Simulation summary

Compound  Space group  Theory  Result  measured
TiMo  Cmmm  DFT (r2SCAN)  mass density 7.55 g cm⁻³; energy above the lowest-energy combination of other phases 55 meV/atom; cohesion energy 5.22 eV per atom; Fermi-level density of states 1.09 per eV per atom  -
NbAs2  C2/m  DFT (r2SCAN)  mass density 7.38 g cm⁻³; energy above the lowest-energy combination of other phases -80 meV/atom; cohesion energy 4.67 eV per atom; Fermi-level density of states 0.07 per eV per atom  density = 7.41 g/cm³ (monoclinic)
Ho6NiSe5  C2/m  DFT (r2SCAN)  mass density 8.51 g cm⁻³; energy above the lowest-energy combination of other phases -63 meV/atom; Fermi-level density of states 0.27 per eV per atom  -
Sc<sub>2</sub>Ni<sub>6</sub>B  Fm-3m  DFT (r2SCAN)  mass density 7.10 g cm⁻³; energy above the lowest-energy combination of other phases -14 meV/atom; cohesion energy 5.15 eV per atom; Fermi-level density of states 0.52 per eV per atom  -
Sr2Ca2P2O  I4/mmm  DFT (r2SCAN)  mass density 3.37 g cm⁻³; energy above the lowest-energy combination of other phases -78 meV/atom; cohesion energy 4.41 eV per atom  -
Sr<sub>16</sub>V<sub>12</sub>O<sub>39</sub>  P1  r2SCAN+U  mass density 5.24 g cm⁻³; energy above the lowest-energy combination of other phases -3 meV/atom  -
TiV<sub>2</sub>O<sub>4</sub>  P-1  r2SCAN+U  mass density 4.75 g cm⁻³; energy above the lowest-energy combination of other phases 51 meV/atom  -
BaPt<sub>2</sub>Sn<sub>2</sub>  P2<sub>1</sub>/m  DFT (r2SCAN)  mass density 10.46 g cm⁻³; energy above the lowest-energy combination of other phases -49 meV/atom; cohesion energy 4.83 eV per atom; Fermi-level density of states 0.43 per eV per atom  -
BaGe7P12  R-3  DFT (r2SCAN)  mass density 3.60 g cm⁻³; energy above the lowest-energy combination of other phases 369 meV/atom; cohesion energy 3.34 eV per atom  -
Ag<sub>3</sub>BiO<sub>4</sub>  P6<sub>3</sub>/mmc  DFT (r2SCAN)  mass density 7.74 g cm⁻³; energy above the lowest-energy combination of other phases 153 meV/atom; cohesion energy 3.15 eV per atom; Fermi-level density of states 0.46 per eV per atom  -
CuFe2V3O12  P-1  r2SCAN+U  mass density 3.71 g cm⁻³; energy above the lowest-energy combination of other phases 48 meV/atom  -
ErAlO3  Pnma  hybrid DFT (HSE06)  mass density 8.07 g cm⁻³; energy above the lowest-energy combination of other phases 6 meV/atom  -
half-Heusler LiMgAs  -  DFT (r2SCAN)  mass density 3.00 g cm⁻³; energy above the lowest-energy combination of other phases 325 meV/atom; cohesion energy 2.62 eV per atom  -
Li₂MnWO₆  #146  r2SCAN+U  mass density 6.13 g cm⁻³; energy above the lowest-energy combination of other phases 55 meV/atom  -
Rb<sub>2</sub>K<sub>2</sub>OI<sub>2</sub>  I4/mmm  r2SCAN+rVV10  mass density 3.43 g cm⁻³; energy above the lowest-energy combination of other phases -10 meV/atom; cohesion energy 2.85 eV per atom  -
LiHoW<sub>2</sub>O<sub>8</sub>  P2/c  DFT (r2SCAN)  mass density 7.66 g cm⁻³; energy above the lowest-energy combination of other phases -19 meV/atom  -